{"formula": "Ru2AgNi", "sg": "P4mm, no. 99", "xc": "MS1", "formation energy per atom [eV atom⁻¹]": 0.29}